Computed values

Within DFT (r2SCAN), the amorphous-SiO2/mostly crystalline HfO2 interface with an oxide layer of Zr and Nb in a 75:25 ratio (remark: a learned potential made the glass) is found to have a ΔV_th of -0.087 V, a change in thickness on adding the layer of 2.816 Å and an energy difference ΔE per cation relative to the parent oxide crystal of 0.250 eV.